Computed values

| Crystal | Space group | Case | Theory | Remark | Result |
|---|---|---|---|---|---|
| AsCl5 | P21/c | - | optB88-vdW | - | calculated electronic band gap 1.10 eV |
| nickel zirconium tin oxide (Ni2ZrSnO6) | R3 | FM spin arrangement | HLE17 | doubtful | hole conductivity effective mass (directional harmonic mean) 2.140 m0 |
| AsHSrZn | R-3m | cell parameters taken from CaZnAsH | r2SCAN | - | hole conductivity effective mass (directional harmonic mean) 0.240 m0 |
| Sc4PdAu2Ga intermetallic | R-3m | - | r2SCAN | - | compression modulus 109 GPa |
| Pb7STe6 | R-3m | - | OFR2 | doubtful: it includes the strain energy of another functional's geometry | ΔEf -0.48 eV/atom |
| magnesium gallium oxide (MgGa2O4) | Pnma | under +3.38% shear between [100] and [010] | PBEsol | - | me* 0.26 m0 |
| rubidium zinc indium chloride (RbZnInCl6) | P312 | - | HSE06 | - | calculated electronic band gap 5.22 eV |
| BaAg2SnSi | I4mm | - | r2SCAN | - | mean density of states in a window of roughly ±0.2 eV centred on EF 0.363 states/eV per atom |
| ordered InP0.5As0.5 | R-3m | - | HSE06 | - | calculated electronic band gap 0.90 eV |
| C12H16CdN2S8 | C2/m | - | r2SCAN-L | - | calculated Eg^dir 1.432 eV |
| FeH3 | Pm-3m | - | rMS-RPBEl | - | mean density of states in a window of roughly ±0.2 eV centred on EF 0.438 states/eV per atom; average vF 3.649 10⁵ m/s; electron spin polarization in an energy window around EF -75.61 %; largest atomic spin magnetic moment 0.676 μ_B |
| wolframite-type MoNiO4 | P2/c | pressure: 20 GPa | PBEsol+DMFT | - | long-time d-shell moment in the paramagnet (maximum over sites) 1.776 μ_B; instantaneous d-shell moment (maximum over sites) 1.846 μ_B |